Calculated properties

single Ru adatom on 1.5% biaxially tensile-strained Ag(111) | r²SCAN+rVV10 | distance to the nearest Ag atom (at the easiest hop's saddle) 2.62 Å | height above the clean surface's outermost atom (at the easiest hop's saddle) 1.94 Å | Bader charge (at the easiest hop's saddle) 0.15 e | magnitude of its Hirshfeld spin moment (at the easiest hop's saddle) 2.83 μB